Simulation summary

We ran PET-OMAD-S (machine-learned potential) on Ga2AlBAs4 [No. 156] (-4.5% uniaxial strain along [1-100], other dimensions held) (remark: without LO-TO splitting) and found that its top zone-centre optical mode is 611 cm-1.

We ran PBE on AlB2P2As [P3m1] and found that its unit-cell edge length a is 3.487 Å, its lattice constant c is 8.769 Å, its theoretical density is 3.336 g/cc and its average nearest-neighbor distance ⟨dNN⟩ is 2.082 Å.

When InGaCuO4 [No. 160] is calculated with PBE, the theoretical density is 6.135 g/cc, the average nearest-neighbor distance ⟨dNN⟩ is 1.998 Å, the unit-cell edge length a is 3.430 Å, the lattice constant c is 24.87 Å and the average nearest-neighbor distance at the 4-coordinate Cu site is 2.002 Å.

When a 2D sheet of MgH2O2 is calculated with r2SCAN, the directionally averaged hole effective mass (harmonic mean) is 1.140 m_0.